r²SCAN gives MgLi14F16 (I4/mmm, tetragonal) a K_0 of 72 GPa.
r2SCAN+rVV10 gives C19N (P-1, triclinic) a K_0 of 167 GPa.
r²SCAN gives Ti2NiB2 (Cmmm) a K_0 of 214 GPa.
r²SCAN predicts that W6Mg3ScSi8 (P1, triclinic) has a K_0 of 178 GPa.
r2SCAN+rVV10 predicts that CsInTe2 (I4/mcm) has a K_0 of 19 GPa.
r²SCAN gives RhFeZr2 (Fm-3m, cubic) a K_0 of 149 GPa.
PBEsol gives FeNb2C (P63/mmc, hexagonal) a K_0 of 206 GPa.
r²SCAN gives ScCrO2 (P2/c) a K_0 of 142 GPa.
PBEsol predicts that CoTi4C4 (P4/nmm, tetragonal) has a K_0 of 247 GPa.
r²SCAN predicts that AlPtY2 (Amm2, orthorhombic) has a K_0 of 79 GPa.
r2SCAN+U gives VMg3CaO5 (R3m, rhombohedral) a K_0 of 156 GPa.
r²SCAN gives MnVB2 (Amm2, orthorhombic) a K_0 of 231 GPa.
r²SCAN predicts that MnV11N6H2 (Cm) has a K_0 of 254 GPa.
PBEsol gives AuCu4Pd5Ni2 (P4/mmm, tetragonal) a K_0 of 190 GPa.
r²SCAN predicts that Zr2Sb2O7 (Cc, monoclinic) has a K_0 of 71 GPa.
r²SCAN predicts that Ta2CN (P63/mmc) has a K_0 of 329 GPa.
r²SCAN gives RuBi2O6 (P-1, triclinic) a K_0 of 89 GPa.
r²SCAN predicts that AlLiH4 (Pnc2, orthorhombic) has a K_0 of 42 GPa.
r2SCAN+U gives Fe8CoMg3O16 (I-42d, tetragonal) a K_0 of 176 GPa.
r²SCAN predicts that CdTi3C2 (P-3m1, trigonal) has a K_0 of 148 GPa.
r²SCAN predicts that Fe2Zn3GeS8 (Aem2, orthorhombic) has a K_0 of 44 GPa.
r²SCAN predicts that NbTlF6 (Fm-3m, cubic) has a K_0 of 15 GPa.
r2SCAN+rVV10 predicts that BiGeTe3 (P-31m, trigonal) has a K_0 of 24 GPa.
r²SCAN predicts that HfN (R-3m) has a K_0 of 276 GPa. Measurements on HfN (rock salt, Fm-3m) find a bulk modulus of 306 GPa.